DFT results

| Formula | Space group | System | Method | Remark | Result |
|---|---|---|---|---|---|
| monoclinic HfO2 | - | pair made of hafnium-site barium and hafnium-site tantalum | hybrid DFT (HSE06) | the host may rearrange around Ba_Hf–Ta_Hf(+1) | charge-state transition level (+/−) referenced to the VBM 1.38 eV; charge-state transition level (+/−) under the CBM 4.30 eV |
| ordered GeSe0.5S0.5 | Pmc21 | sulfur-site nitrogen | r²SCAN+rVV10 with HSE06 band edges | further charges may be stable | charge-state transition level (0/−) referenced to the VBM 0.31 eV; charge-state transition level (0/−) under the CBM 1.24 eV |
| CdCu2GeTe3S | Cm | copper-site magnesium | r²SCAN+rVV10 with HSE06 band edges | - | charge-state transition level (+/0) referenced to the VBM 0.74 eV; charge-state transition level (+/0) under the CBM 0.02 eV |
| VAlO4 | I-4 | aluminum-site silicon | r²SCAN with HSE06 band edges | further charges may be stable | charge-state transition level (+/0) referenced to the VBM 3.71 eV; charge-state transition level (+/0) under the CBM 1.30 eV |
| monoclinic ZrO2 | P21/c | Al on Zr's site next to N on O's site | PBE0 | Al_Zr–N_O(+6) has rearranged away from the named sites; Al_Zr–N_O(+6) may not be converged; Al_Zr–N_O(+4) has rearranged away from the named sites | charge-state transition level (6+/4+) referenced to the VBM 1.22 eV |
| AlSr3P3 | Cmce | aluminum-site iron | hybrid DFT (HSE06) | - | charge-state transition level (+/0) referenced to the VBM 0.12 eV; charge-state transition level (+/0) under the CBM 1.67 eV; charge-state transition level (0/−) referenced to the VBM 1.12 eV; charge-state transition level (0/−) under the CBM 0.68 eV |
| ordered Hf0.5Zr0.5O2 | Pc | pair made of hafnium-site silicon and hafnium-site strontium, an ordered alloy | DFT (r2SCAN) | the host may rearrange around Si_Hf–Sr_Hf(0) | charge-state transition level (0/2−) referenced to the VBM 0.79 eV |
| HgCd3Se4 | P-43m | interstitial H | DD-RSH-CAM | - | charge-state transition level (+/0) referenced to the VBM 1.44 eV; charge-state transition level (+/0) under the CBM 0.00 eV |